First-principles data

RPBE gives an O vacancy near the interface of HfO2/SiO2 on Si(110) (0.5 Å into the amorphous SiO2 from interface 1, the upper (110) face of Si against SiO2, total charge 0, reaction: Si-Si + H2O → Si-OH + H-Si) (remark: one path at one site in one model; not checked against measurements) an initial-state energy relative to the isolated neutral site and gas-phase H2O of 0.57 eV and an energy of the reaction-path end point relative to the neutral site and H2O at infinite separation of 0.15 eV.

RPBE gives an O vacancy near the interface of SiO2 on the polar faces of 4H-SiC (2.6 Å into the amorphous SiO2 from interface 2, the C face, (000-1), of 4H-SiC against SiO2, total charge 0, reaction: Si-Si + H2O → Si-OH + H-Si) (remark: one path at one site in one model; the reactants have a lower arrangement; not checked against measurements) an initial-state energy relative to the isolated neutral site and gas-phase H2O of 0.62 eV.